First-principles data

| crystal | case | method | remark | reaction energy with the products still adsorbed, referenced to the separated reactants [eV] | overall reaction energy, separated reactants to separated products [eV] |
|---|---|---|---|---|---|
| a-HfO₂ slab with 6.7 surface OH per nm² | reaction O-H* + Y(MeCp)3 → O-Y(MeCp)2* + MeCpH (Y(MeCp)3 = tris(methylcyclopentadienyl)yttrium) at a full inhibitor layer of (dimethylamino)trimethylsilane (bound by SiMe3(NMe2) + H* → SiC3H9* + C2H7N; 2.5 per nm²), surface cell area 1.19 nm² | ωB97M-V//r2SCAN+rVV10 | not checked against measurements; a surface atom is drawn up, over an unknown barrier; one patch of a glass that a learned potential made | 0.87 | 1.56 |